Simulation summary

When NASICON-type SrZr4(PO4)6 is calculated with r2SCAN, the one-dimensional r.m.s. amplitude of vibration of strontium atoms at 298 K is 0.179 Å, the one-dimensional r.m.s. amplitude of vibration of zirconium atoms at 298 K is 0.071 Å, the one-dimensional r.m.s. amplitude of vibration of phosphorus atoms at 298 K is 0.076 Å and the one-dimensional r.m.s. amplitude of vibration of oxygen atoms at 298 K is 0.120 Å.

When PdP2O7 (space group P21/c) is calculated with r2SCAN, the one-dimensional r.m.s. amplitude of vibration of palladium atoms at 298 K is 0.058 Å, the one-dimensional r.m.s. amplitude of vibration of phosphorus atoms at 298 K is 0.066 Å and the one-dimensional r.m.s. amplitude of vibration of oxygen atoms at 298 K is 0.090 Å.

When SrCaAuBi (space group F-43m) is calculated with r2SCAN+rVV10, the one-dimensional r.m.s. amplitude of vibration of strontium atoms at 298 K is 0.117 Å, the one-dimensional r.m.s. amplitude of vibration of calcium atoms at 298 K is 0.124 Å, the one-dimensional r.m.s. amplitude of vibration of gold atoms at 298 K is 0.199 Å and the one-dimensional r.m.s. amplitude of vibration of bismuth atoms at 298 K is 0.114 Å.

We ran r2SCAN on AgSiP (space group R3m) and found that its one-dimensional r.m.s. amplitude of vibration of silver atoms at 298 K is 0.189 Å, its one-dimensional r.m.s. amplitude of vibration of silicon atoms at 298 K is 0.091 Å and its one-dimensional r.m.s. amplitude of vibration of phosphorus atoms at 298 K is 0.089 Å.

We ran r2SCAN+rVV10 on CsY(SeO3)Cl2 (space group P21/c) and found that its one-dimensional r.m.s. amplitude of vibration of cesium atoms at 298 K is 0.186 Å, its one-dimensional r.m.s. amplitude of vibration of yttrium atoms at 298 K is 0.111 Å, its one-dimensional r.m.s. amplitude of vibration of selenium atoms at 298 K is 0.114 Å, its one-dimensional r.m.s. amplitude of vibration of chlorine atoms at 298 K is 0.184 Å and its one-dimensional r.m.s. amplitude of vibration of oxygen atoms at 298 K is 0.145 Å.

When La2(CN2)3 (space group C2/m) is calculated with r2SCAN, the one-dimensional r.m.s. amplitude of vibration of lanthanum atoms at 298 K is 0.082 Å, the one-dimensional r.m.s. amplitude of vibration of carbon atoms at 298 K is 0.096 Å and the one-dimensional r.m.s. amplitude of vibration of nitrogen atoms at 298 K is 0.111 Å.

When Ag2NiPdO4 (space group P2/m) is calculated with r2SCAN+U, the one-dimensional r.m.s. amplitude of vibration of silver atoms at 298 K is 0.101 Å, the one-dimensional r.m.s. amplitude of vibration of nickel atoms at 298 K is 0.079 Å, the one-dimensional r.m.s. amplitude of vibration of palladium atoms at 298 K is 0.069 Å and the one-dimensional r.m.s. amplitude of vibration of oxygen atoms at 298 K is 0.084 Å.

When YGe2 (space group Cmmm) is calculated with r2SCAN, the one-dimensional r.m.s. amplitude of vibration of yttrium atoms at 298 K is 0.093 Å and the one-dimensional r.m.s. amplitude of vibration of germanium atoms at 298 K is 0.108 Å.